First-principles data

According to PBEsol on HSE06 geometries, Fe(i) in GaAs (gallium arsenide) (charge +2, spin 2, about C3v symmetry, nucleus: Ga with 4 As at 2.43 to 2.52 Å and 1 Fe at 3.00 Å, 3.0 Å from the atom with the most spin, mean of 3 alike) (remark: the isotropic part lacks core polarization) has a Fermi contact term for ⁶⁹Ga of 6.17 MHz and a Ga-69 dipolar hyperfine constant A_dip (A∥ = A_iso + 2A_dip) of 0.22 MHz.
At the DD-PBE0 on HSE06 geometries level, Pt(Ga) in GaP (gallium phosphide) (charge -2, spin 1/2, about Cs symmetry, nucleus: Ga with 4 P at 2.32 to 2.38 Å, 3.72 Å from the atom with the most spin, mean of 3 alike) (remark: the isotropic part lacks core polarization) shows a Fermi contact term for ⁶⁹Ga of 117 MHz and a Ga-69 dipolar hyperfine constant A_dip (A∥ = A_iso + 2A_dip) of 5.21 MHz.
At the r2SCAN on HSE06 geometries level, Ta(Ga) in GaN (gallium nitride) (charge +1, spin 1/2, about Cs symmetry, nucleus: Ga with 4 N at 1.92 to 1.96 Å, 3.27 Å from the atom with the most spin, mean of 2 alike) (remark: the isotropic part lacks core polarization; in a test radical the isotropic part was over 25% off the all-electron value) shows a Fermi contact term for ⁶⁹Ga of 180 MHz and a Ga-69 dipolar hyperfine constant A_dip (A∥ = A_iso + 2A_dip) of 5.62 MHz.
At the DD-PBE0 on HSE06 geometries level, the Li(Ga)–Li(Ga) pair in beta-gallium oxide (charge -1, spin 1/2, on the Ga site with 4 O at a mean 1.84 Å and the Ga site with 4 O at a mean 1.84 Å, about C2 symmetry, nucleus: Ga with 6 O at 1.92 to 2.11 Å, 4.46 Å from the atom with the most spin, mean of 2 alike) (remark: the isotropic part lacks core polarization) shows a Fermi contact term for ⁶⁹Ga of -1.93 MHz and a Ga-69 dipolar hyperfine constant A_dip (A∥ = A_iso + 2A_dip) of 0.15 MHz.
At the DFT-HSE06 level, a complex of a vanadium substitutional on Si and a Ga substitutional on Si in 4H-silicon carbide (4H polytype, charge -1, spin 1/2, on the hexagonal site of Si and the quasi-cubic site of Si, about Cs symmetry, nucleus: Ga with 4 C at 1.99 to 2.02 Å, part of the defect, 3.08 Å from the atom with the most spin) (remark: rough, as it's sensitive to the k-mesh; the isotropic part lacks core polarization) shows a Fermi contact term for ⁶⁹Ga of -0.45 MHz and a Ga-69 dipolar hyperfine constant A_dip (A∥ = A_iso + 2A_dip) of -1.95 MHz.
According to r2SCAN on HSE06 geometries, Re(Ga) in InGaZnO4 (IGZO) (No. 10) (Ga and Zn ordered in rows, charge +2, spin 1, about Cs symmetry, nucleus: Ga with 4 O at 1.85 to 1.91 Å, 3.26 Å from the atom with the most spin) (remark: the isotropic part lacks core polarization; in a test radical the isotropic part was over 25% off the all-electron value) has a Fermi contact term for ⁶⁹Ga of 56.1 MHz and a Ga-69 dipolar hyperfine constant A_dip (A∥ = A_iso + 2A_dip) of 1.84 MHz.
At the DFT-HSE06 level, the Ga(Zr)–Ga(Zr) pair in monoclinic zirconia (charge -1, spin 1/2, about C1 symmetry, nucleus: Ga with 6 O at 1.93 to 2.07 Å, part of the defect, 1.98 Å from the atom with the most spin) (remark: this charge is never the stable one; the isotropic part lacks core polarization) shows a Fermi contact term for ⁶⁹Ga of -72.4 MHz and a Ga-69 dipolar hyperfine constant A_dip (A∥ = A_iso + 2A_dip) of -0.74 MHz.